Compound; Space group; System; Functional; Remark; Result
Cu₄SnN₄; P4̄3m; -; PET-OMat-S (machine-learned potential); without LO-TO splitting; top optical phonon 572 cm⁻¹
ordered AlAs₀.₂₅Sb₀.₇₅; Cm; +1.5% biaxial strain parallel to (010), zero out-of-plane strain; GLLB-SC; doubtful; mean electron mass 0.14 electron masses